Computed values

Q: What does r2SCAN give for the (311) WCl$_2$ surface (Cmce, no. 64)?
A: The surface formation energy is 0.13 J/m^2.

Q: What does r2SCAN+rVV10 give for the (110) kesterite SnMgCu$_2$Se$_4$ surface?
A: The surface formation energy is 0.88 J/m^2.

Q: What does r2SCAN give for the (013) surface of CoNi2 (Immm)?
A: The surface formation energy is 2.27 J/m^2.

Task: estimate the r2SCAN result for the (110) MoWV$_2$ surface (Fm$\bar{3}$m, no. 225).
Answer: surface formation energy 3.01 J/m^2

Q: What does r2SCAN give for the (11$\bar{2}$6) Cd$_3$Rh$_2$Mg$_3$ surface (R3m, no. 160)?
A: The surface formation energy is 1.05 J/m^2.

Q: What does r2SCAN give for the (121) orthorhombic perovskite NaSbO$_3$ surface?
A: The surface formation energy is 1.41 J/m^2.

Task: estimate the r2SCAN result for the (0001) Rh$_2$Cr$_2$C surface (R$\bar{3}$m, no. 166).
Answer: surface formation energy 1.72 J/m^2

Q: What does r2SCAN give for the (001) RhRu$_4$FeTi$_2$B$_2$ surface (P2/m, no. 10)?
A: The surface formation energy is 2.65 J/m^2.

Task: estimate the r2SCAN result for the (302) FeMnZr surface (Amm2, no. 38).
Answer: surface formation energy 2.17 J/m^2

Task: estimate the r2SCAN+rVV10 result for the (211) perovskite-type Rh$_3$ScB surface.
Answer: surface formation energy 2.75 J/m^2

Q: What does r2SCAN give for the (001) GaLaTe$_2$ surface (P2$_1$/m, no. 11)?
A: The surface formation energy is 0.43 J/m^2.

Q: What does r2SCAN+rVV10 give for the (012) SnBaS$_3$ surface (Pnma, no. 62)?
A: The surface formation energy is 0.59 J/m^2.

Q: What does r2SCAN give for the (010) surface of AgPSe (Pnma)?
A: The surface formation energy is 0.28 J/m^2.

Task: estimate the r2SCAN result for the (11$\bar{2}$0) Mn$_2$Ge surface (P6$_3$/mmc, no. 194).
Answer: surface formation energy 1.09 J/m^2

Task: estimate the r2SCAN+rVV10 result for the (110) CdBa$_3$O surface (I4/mcm, no. 140).
Answer: surface formation energy 0.52 J/m^2

Q: What does r2SCAN+rVV10 give for the (114) surface of HfZr2Rh3 (Immm)?
A: The surface formation energy is 2.26 J/m^2.